thortveitite-type scandium pyrogermanate (space group No. 12), conduction-band electrons by HSE06 with spin–orbit coupling -> absolute Seebeck coefficient S(T = 600 K) at doping level N = 1e+18 cm⁻³ -565 μV/K, absolute Seebeck coefficient S(T = 600 K) at doping level N = 1e+19 cm⁻³ -370 μV/K, absolute Seebeck coefficient S(T = 600 K) at doping level N = 1e+20 cm⁻³ -203 μV/K, absolute Seebeck coefficient S(T = 600 K) at doping level N = 1e+21 cm⁻³ -106 μV/K
LiNbO3-type zinc metatitanate (space group No. 161), calculated at 300 K by r2SCAN -> third-order anharmonic force in classically sampled thermal configurations as a percent of the harmonic force 16, Γ_4ph as a percentage of Γ_total for heat-carrying phonons 11, percentage of lattice thermal conductivity from wave-like tunnelling 11
Au2BaGeSe2S2 (space group No. 5) by r2SCAN+rVV10 and r2SCAN -> frequency of the most intense Raman mode 235 cm-1, area % of the strongest Raman peak 39, scattering efficiency of the strongest Raman line 4500 ×10⁻⁹ per cm per sr, Raman efficiency (total) 12000 ×10⁻⁹ per cm per sr, average high-frequency dielectric constant ε∞ 6.79
Y3SbO3 (space group No. 12), calculated at 300 K by r2SCAN -> phononic part of the thermal conductivity 2.3 W/m-K, isotope-pure lattice thermal conductivity (LTC) 2.4 W/m-K, κ_lat (grain size 100 nm) 1.8 W/m-K, thermal diffusivity due to phonons 1.2 mm²/s, isochoric volumetric heat capacity 1.93 MJ/(m³ K), Cv-weighted anharmonic phonon linewidth as % of frequency 4.2
Al2CaSe4 (space group No. 66) by r2SCAN+rVV10 -> convex hull distance ΔE_hull 6 meV atom⁻¹, atomization energy per atom 4.32 eV per atom, ρ_calc 3.90 g/cm3
sodium hexanitroiridate(III) (space group No. 166), p-type transport by HSE06 with spin–orbit coupling -> (S²σ/τ)_max at T = 300 K 16 ×10¹⁰ W/(m K² s), (S²σ/τ)_max at T = 600 K 21 ×10¹⁰ W/(m K² s), (S²σ/τ)_max at T = 900 K 22 ×10¹⁰ W/(m K² s)
Th3P4-type Th3As4 by r2SCAN+rVV10 and r2SCAN -> electron Fröhlich parameter αe 0.264, stabilisation energy of the electron polaron 6.6 meV, electron effective mass including polaronic renormalisation 0.33 m_0, Fröhlich coupling constant α for holes 0.410, hole polaron binding energy 10 meV, hole polaron effective mass 0.74 m_0
CuCNH2S2 (space group No. 19) by r2SCAN (remark: signs depend on the cell's orientation) -> r41^el 0.13 pm/V, r52^el 0.08 pm/V, r63^el 0.10 pm/V
C8H20Br2CoO6 (space group No. 2) by r2SCAN+rVV10 -> net spin moment 0.08 μB per atom
gadolinium pyrosilicate (space group No. 14) by r2SCAN (remark: without LO-TO splitting) -> highest optical phonon frequency at Γ 1030 cm-1
gallium selenate (space group No. 148) by r2SCAN -> centroid of the Ga-projected phonon DOS 221 cm-1, centroid of the Se-projected phonon DOS 350 cm-1, centroid of the O-projected phonon DOS 464 cm-1
brucite (magnesium hydroxide) by r2SCAN and r2SCAN+rVV10 -> static dielectric constant κ 7.3; vs experimental value: static permittivity 8.9 (brucite)
NbCu3Te2S2 (space group No. 35) by r2SCAN (remark: without LO-TO splitting) -> highest optical phonon frequency at Γ 418 cm-1
MnGe2Te4 (space group R-3m) by r2SCAN+rVV10 -> net spin moment 0.00 μB per atom
CuAgBa2Te2F2 (space group No. 115) by r2SCAN -> strongest infrared line wavenumber 245 cm-1, intensity of the strongest infrared line 664 km/mol, total IR intensity 1803 km/mol, highest infrared-active longitudinal optical mode frequency 319 cm-1
Fe8Ba6S15 (space group No. 87) by r2SCAN (remark: without LO-TO splitting) -> highest optical phonon frequency at Γ 387 cm-1